Calculated properties

- BaCu2P4 (I4/mmm): DFT (PBEsol) density of states within about 0.2 eV of the Fermi level 0.346 states/eV per atom, shear modulus (Hill average) 30.21 GPa, Young's modulus (Hill average) 81.44 GPa, Poisson's ratio (Hill average) 0.348, longitudinal speed of sound in a polycrystal 5.094 km/s, transverse speed of sound in a polycrystal 2.462 km/s
- La₅Te (P4/mmm), at the lattice parameters of Y₅Te: HSE06 hybrid DFT density of states within about 0.2 eV of the Fermi level 0.849 states/eV per atom
- RuIr (P3m1): r2SCAN+rVV10 density of states within about 0.2 eV of the Fermi level 0.843 states/eV per atom
- Co₃Al₂Ge₂ (Immm): HSE03 density of states within about 0.2 eV of the Fermi level 0.301 states/eV per atom
- Mn2NiAl3 (P4/mmm): DFT-LDA density of states within about 0.2 eV of the Fermi level 0.508 states/eV per atom, spin polarisation near the Fermi level -35.16 %, largest spin moment on one atom 1.993 μB
- KNaSn₂Bi₂ (P4mm): DFT (PBEsol) density of states within about 0.2 eV of the Fermi level 0.451 states/eV per atom
- ZrRh₂Ag (P4/mmm): HSE12s density of states within about 0.2 eV of the Fermi level 0.471 states/eV per atom, mean Fermi velocity 5.063 10⁵ m/s
- AgAl₃ (Pmmm): r2SCAN meta-GGA density of states within about 0.2 eV of the Fermi level 0.308 states/eV per atom, shear modulus (Hill average) 33.52 GPa, Young's modulus (Hill average) 90.03 GPa, Poisson's ratio (Hill average) 0.343, longitudinal speed of sound in a polycrystal 5.404 km/s, transverse speed of sound in a polycrystal 2.643 km/s
- Ge₂S₃Te (P3m1), at the lattice parameters of Hf₂S₃Te: TPSS density of states within about 0.2 eV of the Fermi level 0.335 states/eV per atom
- LaTi2Ga4 (I4/mmm): HISS density of states within about 0.2 eV of the Fermi level 0.496 states/eV per atom
- AlB2-type vanadium diboride, uniaxially strained by +3% along [0001]: N12 density of states within about 0.2 eV of the Fermi level 0.461 states/eV per atom, mean Fermi velocity 4.335 10⁵ m/s, energy relative to the unstrained cell 10.52 meV/atom, uniaxial stress, positive in tension 14.51 GPa
- SbSO (I4/mmm), +1% uniaxial strain along [110]: AM05 density of states within about 0.2 eV of the Fermi level 0.115 states/eV per atom, energy relative to the unstrained cell 1.104 meV/atom, uniaxial stress, positive in tension 1.815 GPa
- Mo₆RuCo (Pm3̄), at the lattice parameters of V₆RuCo: HSE06 hybrid DFT (remark: doubtful) density of states within about 0.2 eV of the Fermi level 0.805 states/eV per atom
- Sc₃Au₂Zn (P4/mmm): r2SCAN meta-GGA density of states within about 0.2 eV of the Fermi level 0.649 states/eV per atom, shear modulus (Hill average) 43.79 GPa, Young's modulus (Hill average) 114.9 GPa, elastic constant C11 141.0 GPa, elastic constant C12 83.47 GPa, elastic constant C13 84.37 GPa
- Ta3In (P4/mmm): SCAN density of states within about 0.2 eV of the Fermi level 0.548 states/eV per atom, mean Fermi velocity 3.827 10⁵ m/s
- Zr5C2N3 (P-6m2): LAK density of states within about 0.2 eV of the Fermi level 0.447 states/eV per atom
- Mo2Pd5Ir (Amm2): HSE06 hybrid DFT density of states within about 0.2 eV of the Fermi level 0.484 states/eV per atom
- HgZnPb₂Bi₄ (I4̄), at the lattice parameters of HgZnSn₂Bi₄: r2SCAN+SOC density of states within about 0.2 eV of the Fermi level 0.167 states/eV per atom
- ZrPd₂Si₂ (I4/mmm): r2SCAN meta-GGA density of states within about 0.2 eV of the Fermi level 0.488 states/eV per atom
- TiGeSi (Imm2): DFT (PBEsol) density of states within about 0.2 eV of the Fermi level 0.504 states/eV per atom, mean Fermi velocity 5.803 10⁵ m/s, Drude plasma energy (mean over directions) 5.968 eV, resistivity times mean free path, ρλ (mean over directions) 9.405 10⁻¹⁶ Ω m²
- Cu₂GeS₄ (I4̄2m): r2SCAN meta-GGA density of states within about 0.2 eV of the Fermi level 0.839 states/eV per atom
- CrRh₂ (P6₃/mmc), (112̄0) in-plane biaxial strain of +2%: r2SCAN meta-GGA density of states within about 0.2 eV of the Fermi level 0.776 states/eV per atom, energy relative to the unstrained cell 17.23 meV/atom, mean in-plane stress, positive in tension 10.16 GPa
- Y₃AgAl₃Ge₂ (P6̄2m): HSE06 hybrid DFT density of states within about 0.2 eV of the Fermi level 0.354 states/eV per atom
- TaNiSi (F4̄3m), (001) in-plane biaxial strain of -2%: HISS density of states within about 0.2 eV of the Fermi level 0.435 states/eV per atom, mean Fermi velocity 5.763 10⁵ m/s, energy relative to the unstrained cell 11.11 meV/atom, mean in-plane stress, positive in tension -6.652 GPa
- ZrHf₂TaN₄ (P2/m): r2SCAN+rVV10 density of states within about 0.2 eV of the Fermi level 0.342 states/eV per atom
- MgHf₄InN₂ (P6̄m2): DFT-LDA density of states within about 0.2 eV of the Fermi level 0.415 states/eV per atom
- Mg2AlSn (I4/mmm): optB86b-vdW density of states within about 0.2 eV of the Fermi level 0.425 states/eV per atom, mean Fermi velocity 11.97 10⁵ m/s, Drude plasma energy (mean over directions) 9.065 eV, Drude plasma energy (in the basal plane) 9.577 eV, Drude plasma energy (along c) 7.943 eV, resistivity times mean free path, ρλ (mean over directions) 7.917 10⁻¹⁶ Ω m²
- NbSiAs (P4/nmm): r2SCAN+SOC density of states within about 0.2 eV of the Fermi level 0.182 states/eV per atom
- BaMnGa₂Ge (P4/mmm), +2.4% (100) biaxial strain, out-of-plane dimension fixed: r2SCAN meta-GGA density of states within about 0.2 eV of the Fermi level 0.430 states/eV per atom, energy relative to the unstrained cell 15.32 meV/atom, mean in-plane stress, positive in tension 4.584 GPa
- SrPbCu₂P₂ (P3̄m1): HSE06 hybrid DFT density of states within about 0.2 eV of the Fermi level 0.103 states/eV per atom, shear modulus (Hill average) 43.69 GPa, Young's modulus (Hill average) 109.1 GPa, elastic constant C11 149.4 GPa, elastic constant C12 45.09 GPa, elastic constant C13 42.44 GPa
- FeNi₂Te₄ (C2/m), (001) in-plane biaxial strain of +1%: DFT-LDA density of states within about 0.2 eV of the Fermi level 0.846 states/eV per atom
- Mg₆Al₂N (Fm3̄m), at the lattice parameters of Mg₆Ga₂N: DFT-LDA density of states within about 0.2 eV of the Fermi level 0.423 states/eV per atom